* AuSn2As2 [R-3m]: r²SCAN magnetic moment per atom 0.00 Bohr magnetons per atom
* Cs2ThCl6 [P-3m1]: r²SCAN magnetic moment per atom 0.00 Bohr magnetons per atom
* Ti2H3 [P-4m2]: GGA-PBEsol magnetic moment per atom 0.00 Bohr magnetons per atom
* GaCrO3 [C2/m]: r2SCAN+U magnetic moment per atom 0.00 Bohr magnetons per atom
* Mn2Cu4InSn [P4/mmm]: r²SCAN magnetic moment per atom 1.01 Bohr magnetons per atom
* SnP2O6 [C2]: GGA-PBE magnetic moment per atom 0.00 Bohr magnetons per atom
* CaTe2 [Pa-3]: r²SCAN magnetic moment per atom 0.00 Bohr magnetons per atom
* Cs2CrI3Br [Fmm2]: r2SCAN+U magnetic moment per atom 0.00 Bohr magnetons per atom
* rock-salt CaSe [Fm-3m]: HSEsol magnetic moment per atom 0.00 Bohr magnetons per atom
* Cs2HgTcBr6 [Fm-3m]: r²SCAN magnetic moment per atom 0.00 Bohr magnetons per atom
* Ta3WC3 [P4/nmm]: r²SCAN magnetic moment per atom 0.00 Bohr magnetons per atom
* CaPt(CN)2 [Cmcm]: GGA-PBEsol magnetic moment per atom 0.00 Bohr magnetons per atom
* Sr2MgReO6 [I4/m]: GGA-PBE magnetic moment per atom 0.10 Bohr magnetons per atom
* Ba3Zr2Os2O12 [Pn-3m]: HSE06 magnetic moment per atom 0.00 Bohr magnetons per atom
* LiGeReO6 [P312]: r²SCAN magnetic moment per atom 0.00 Bohr magnetons per atom
* FeBr2F [Immm]: r2SCAN+U+rVV10 magnetic moment per atom 0.00 Bohr magnetons per atom